Relaxed structures from a DFT study of cyclo[CH(SiI2)CHCHCHCH] adsorbed on Mo/Si-terminated tetragonal MoSi2(110)

They can include metastable forms and reference structures, such as a clean host or a free molecule. Learned potentials proposed many of the starting structures, and made any amorphous part.

A slab (C5H5I2Mo28Si57), relaxed in rev-vdW-DF2 with the first 42 atoms held:
97
Lattice="12.0174 0 0 -6.0044 10.4182 0 0 0 25" pbc="T T F"
Si 10.746 0.245 6
Mo 8.155 0.744 6
Si 5.564 1.243 6
Si 3.021 1.733 6
Mo 0.43 2.232 6
Si 9.857 2.732 6
Si 7.314 3.222 6
Mo 4.723 3.721 6
Si 2.132 4.22 6
Si -0.411 4.71 6
Mo -3.002 5.209 6
Si 6.424 5.708 6
Si 3.881 6.198 6
Mo 1.29 6.697 6
Si -1.301 7.197 6
Si -3.844 7.686 6
Mo 5.583 8.186 6
Si 2.992 8.685 6
Si 0.449 9.175 6
Mo -2.142 9.674 6
Si -4.733 10.173 6
Mo 0 0 8.274
Si 9.426 0.499 8.274
Si 6.884 0.989 8.274
Mo 4.293 1.488 8.274
Si 1.702 1.988 8.274
Si -0.841 2.477 8.274
Mo 8.585 2.977 8.274
Si 5.994 3.476 8.274
Si 3.451 3.966 8.274
Mo 0.86 4.465 8.274
Si -1.731 4.964 8.274
Si 7.744 5.454 8.274
Mo 5.153 5.953 8.274
Si 2.562 6.452 8.274
Si 0.019 6.942 8.274
Mo -2.572 7.441 8.274
Si 6.854 7.941 8.274
Si 4.312 8.431 8.274
Mo 1.721 8.93 8.274
Si -0.871 9.429 8.274
Si -3.413 9.919 8.274
Si 10.728 0.253 10.549
Mo 8.156 0.747 10.506
Mo 0.428 2.237 10.506
Si 9.847 2.729 10.536
Mo 4.724 3.733 10.508
Mo 9.009 5.19 10.498
Mo 1.286 6.682 10.53
Mo 5.585 8.203 10.518
Si 5.568 1.258 10.588
Si 3.044 1.744 10.553
Si 7.304 3.223 10.552
Si 2.13 4.226 10.567
Si -0.423 4.705 10.567
Si 6.429 5.718 10.558
Si 3.879 6.213 10.563
Si -1.302 7.179 10.584
Si -3.846 7.673 10.576
Si 3.004 8.682 10.564
Si 0.459 9.175 10.571
Mo -2.124 9.687 10.649
Si -4.721 10.181 10.565
Mo 0.029 0.071 12.732
Si 1.763 2.01 12.712
Si -0.888 2.456 12.744
Mo 8.569 2.948 12.689
Mo 5.154 5.985 12.704
Mo -2.601 7.333 12.72
Mo 1.754 8.929 12.7
Si 9.406 0.504 12.84
Si 6.886 0.973 12.791
Mo 4.295 1.653 12.826
Si 6.005 3.526 12.801
Si 3.473 4.031 12.784
Mo 0.838 4.418 12.767
Si -1.783 4.925 12.794
Si 7.745 5.419 12.806
Si 2.53 6.466 12.835
Si 0.057 6.921 12.846
Si 6.803 7.951 12.822
Si 4.358 8.466 12.853
Si -3.495 9.835 12.917
Si -0.756 9.314 12.971
C -2.909 9.618 14.78
C -1.369 9.731 14.774
C 4.867 0.796 14.928
Si 0.704 0.727 15.026
C 3.634 1.458 15.146
H -3.283 8.671 15.215
H 5.823 1.188 15.284
C 2.564 0.45 15.517
I 0.677 3.561 15.529
H -0.869 9.107 15.538
H 3.593 2.469 15.556
H 2.586 0.308 16.616
I 11.423 -0.001 17.064

A slab (C5H5I2Mo28Si57), relaxed in rev-vdW-DF2 with the first 42 atoms held:
97
Lattice="12.0174 0 0 -6.0044 10.4182 0 0 0 25" pbc="T T F"
Si 10.746 0.245 6
Mo 8.155 0.744 6
Si 5.564 1.243 6
Si 3.021 1.733 6
Mo 0.43 2.232 6
Si 9.857 2.732 6
Si 7.314 3.222 6
Mo 4.723 3.721 6
Si 2.132 4.22 6
Si -0.411 4.71 6
Mo -3.002 5.209 6
Si 6.424 5.708 6
Si 3.881 6.198 6
Mo 1.29 6.697 6
Si -1.301 7.197 6
Si -3.844 7.686 6
Mo 5.583 8.186 6
Si 2.992 8.685 6
Si 0.449 9.175 6
Mo -2.142 9.674 6
Si -4.733 10.173 6
Mo 0 0 8.274
Si 9.426 0.499 8.274
Si 6.884 0.989 8.274
Mo 4.293 1.488 8.274
Si 1.702 1.988 8.274
Si -0.841 2.477 8.274
Mo 8.585 2.977 8.274
Si 5.994 3.476 8.274
Si 3.451 3.966 8.274
Mo 0.86 4.465 8.274
Si -1.731 4.964 8.274
Si 7.744 5.454 8.274
Mo 5.153 5.953 8.274
Si 2.562 6.452 8.274
Si 0.019 6.942 8.274
Mo -2.572 7.441 8.274
Si 6.854 7.941 8.274
Si 4.312 8.431 8.274
Mo 1.721 8.93 8.274
Si -0.871 9.429 8.274
Si -3.413 9.919 8.274
Si 3.003 1.741 10.549
Mo 0.431 2.235 10.506
Mo 4.72 3.725 10.506
Si 2.122 4.217 10.536
Mo -3 5.221 10.508
Mo 1.284 6.678 10.498
Mo 5.578 8.17 10.53
Mo -2.139 9.691 10.518
Si 10.756 0.245 10.571
Mo 8.173 0.758 10.649
Si 5.575 1.25 10.566
Si 9.86 2.746 10.588
Si 7.336 3.232 10.552
Si -0.421 4.711 10.551
Si 6.422 5.715 10.567
Si 3.87 6.193 10.567
Si -1.296 7.206 10.558
Si -3.846 7.701 10.563
Si 2.991 8.668 10.584
Si 0.447 9.161 10.576
Si -4.721 10.17 10.564
Mo 4.321 1.559 12.732
Si 6.056 3.498 12.712
Si 3.405 3.944 12.744
Mo 0.844 4.436 12.689
Mo -2.571 7.472 12.704
Mo 1.692 8.821 12.719
Mo -5.971 10.417 12.7
Si 1.68 1.992 12.84
Si -0.839 2.461 12.791
Mo 8.588 3.142 12.827
Si -1.719 5.014 12.799
Si 7.765 5.52 12.783
Mo 5.131 5.907 12.767
Si 2.509 6.413 12.794
Si 0.021 6.907 12.807
Si 6.823 7.954 12.835
Si 4.349 8.408 12.846
Si -0.922 9.439 12.822
Si 6.8 0.904 12.918
Si -3.368 9.953 12.853
Si 9.54 0.382 12.97
C 7.388 0.69 14.78
C 8.928 0.802 14.774
C 9.159 2.286 14.928
Si 4.996 2.217 15.025
C 7.927 2.948 15.146
H 1.01 10.162 15.216
H 10.115 2.678 15.287
H 9.428 0.178 15.537
C 6.856 1.941 15.516
I 4.97 5.051 15.529
H 7.886 3.958 15.558
H 6.877 1.799 16.616
I 3.697 1.486 17.061

A slab (C5H5I2Mo28Si57), relaxed in rev-vdW-DF2 with the first 42 atoms held:
97
Lattice="12.0174 0 0 -6.0044 10.4182 0 0 0 25" pbc="T T F"
Si 10.746 0.245 6
Mo 8.155 0.744 6
Si 5.564 1.243 6
Si 3.021 1.733 6
Mo 0.43 2.232 6
Si 9.857 2.732 6
Si 7.314 3.222 6
Mo 4.723 3.721 6
Si 2.132 4.22 6
Si -0.411 4.71 6
Mo -3.002 5.209 6
Si 6.424 5.708 6
Si 3.881 6.198 6
Mo 1.29 6.697 6
Si -1.301 7.197 6
Si -3.844 7.686 6
Mo 5.583 8.186 6
Si 2.992 8.685 6
Si 0.449 9.175 6
Mo -2.142 9.674 6
Si -4.733 10.173 6
Mo 0 0 8.274
Si 9.426 0.499 8.274
Si 6.884 0.989 8.274
Mo 4.293 1.488 8.274
Si 1.702 1.988 8.274
Si -0.841 2.477 8.274
Mo 8.585 2.977 8.274
Si 5.994 3.476 8.274
Si 3.451 3.966 8.274
Mo 0.86 4.465 8.274
Si -1.731 4.964 8.274
Si 7.744 5.454 8.274
Mo 5.153 5.953 8.274
Si 2.562 6.452 8.274
Si 0.019 6.942 8.274
Mo -2.572 7.441 8.274
Si 6.854 7.941 8.274
Si 4.312 8.431 8.274
Mo 1.721 8.93 8.274
Si -0.871 9.429 8.274
Si -3.413 9.919 8.274
Mo 8.16 0.747 10.509
Mo 0.432 2.253 10.54
Si 7.329 3.219 10.546
Mo 4.724 3.718 10.512
Mo -3.001 5.21 10.518
Mo 1.279 6.688 10.515
Mo 5.579 8.164 10.537
Mo -2.142 9.688 10.529
Si 10.749 0.238 10.572
Si 5.571 1.242 10.574
Si 3.018 1.73 10.571
Si 9.866 2.731 10.572
Si 2.118 4.231 10.55
Si -0.414 4.716 10.579
Si 6.437 5.701 10.556
Si 3.867 6.194 10.568
Si -1.306 7.202 10.561
Si -3.85 7.691 10.579
Si 2.994 8.684 10.572
Si 0.447 9.181 10.565
Si -4.736 10.166 10.577
Mo 8.599 2.985 12.712
Si 3.402 3.931 12.728
Mo -2.576 7.443 12.717
Mo 1.717 8.936 12.714
Mo 6.008 10.4 12.728
Si 9.405 0.507 12.825
Si 6.935 0.993 12.806
Mo 4.315 1.52 12.765
Si 1.661 1.947 12.816
Si 6.047 3.483 12.753
Mo 0.894 4.493 12.833
Si -1.76 4.986 12.818
Mo 5.098 5.876 12.758
Si 2.547 6.508 12.821
Si 0.029 6.96 12.793
Si -0.898 9.419 12.841
Si -0.807 2.459 12.856
Si 7.764 5.452 12.851
Si 6.798 7.918 12.876
Si 4.34 8.409 12.87
Si -3.37 9.903 12.851
Si 4.494 5.225 15.05
C 1.65 4.251 15.249
H 1.701 3.167 15.346
H -0.548 4.505 15.348
C 0.437 4.968 15.291
I 4.691 2.272 15.514
C 0.716 6.302 15.812
C 2.727 5.105 15.876
H -0.033 7.086 15.931
C 2.033 6.405 16.133
H 2.53 7.286 16.541
H 2.997 4.629 16.841
I 5.912 5.951 17.01

A slab (C5H5I2Mo28Si57), relaxed in rev-vdW-DF2 with the first 42 atoms held:
97
Lattice="12.0174 0 0 -6.0044 10.4182 0 0 0 25" pbc="T T F"
Si 10.746 0.245 6
Mo 8.155 0.744 6
Si 5.564 1.243 6
Si 3.021 1.733 6
Mo 0.43 2.232 6
Si 9.857 2.732 6
Si 7.314 3.222 6
Mo 4.723 3.721 6
Si 2.132 4.22 6
Si -0.411 4.71 6
Mo -3.002 5.209 6
Si 6.424 5.708 6
Si 3.881 6.198 6
Mo 1.29 6.697 6
Si -1.301 7.197 6
Si -3.844 7.686 6
Mo 5.583 8.186 6
Si 2.992 8.685 6
Si 0.449 9.175 6
Mo -2.142 9.674 6
Si -4.733 10.173 6
Mo 0 0 8.274
Si 9.426 0.499 8.274
Si 6.884 0.989 8.274
Mo 4.293 1.488 8.274
Si 1.702 1.988 8.274
Si -0.841 2.477 8.274
Mo 8.585 2.977 8.274
Si 5.994 3.476 8.274
Si 3.451 3.966 8.274
Mo 0.86 4.465 8.274
Si -1.731 4.964 8.274
Si 7.744 5.454 8.274
Mo 5.153 5.953 8.274
Si 2.562 6.452 8.274
Si 0.019 6.942 8.274
Mo -2.572 7.441 8.274
Si 6.854 7.941 8.274
Si 4.312 8.431 8.274
Mo 1.721 8.93 8.274
Si -0.871 9.429 8.274
Si -3.413 9.919 8.274
Mo 8.157 0.758 10.504
Mo 0.433 2.241 10.528
Mo 4.718 3.726 10.504
Mo 5.585 8.181 10.499
Si 3.007 8.692 10.543
Mo -2.14 9.663 10.522
Si 10.748 0.236 10.555
Si 5.56 1.245 10.554
Si 3.017 1.731 10.558
Si 9.857 2.712 10.561
Si 7.292 3.213 10.56
Si 2.129 4.219 10.589
Si -0.401 4.719 10.592
Mo -2.997 5.21 10.563
Si 6.424 5.709 10.56
Si 3.876 6.2 10.566
Mo 1.287 6.682 10.557
Si -1.291 7.193 10.63
Si -3.84 7.684 10.575
Si 0.45 9.189 10.553
Si -4.728 10.17 10.553
Mo 4.278 1.489 12.701
Mo 5.156 5.955 12.704
Mo 1.77 8.985 12.678
Mo -5.989 10.403 12.701
Si 9.422 0.491 12.793
Si 6.873 0.944 12.795
Si 1.701 1.977 12.817
Si -0.803 2.384 12.822
Mo 8.534 2.923 12.757
Si 5.95 3.469 12.802
Si 3.48 3.962 12.8
Si -1.788 4.686 12.772
Si 7.704 5.456 12.818
Si 6.827 7.95 12.81
Si 4.342 8.431 12.809
Si -0.865 9.492 12.844
Si -3.408 9.931 12.798
Mo 0.849 4.438 12.857
Si 2.602 6.493 12.859
Si 0.193 7.128 12.877
Mo -2.598 7.485 12.852
Si -1.07 6.066 14.409
H 2.539 3.663 15.293
H -0.086 3.254 15.446
C 0.41 4.221 15.441
C 1.788 4.444 15.408
I 8.622 3.097 15.562
I -3.196 7.896 15.664
C -0.244 5.449 16.019
C 2.06 5.763 15.958
H 3.054 6.2 16.048
C 0.892 6.346 16.346
H -1.016 5.279 16.782
H 0.772 7.344 16.764
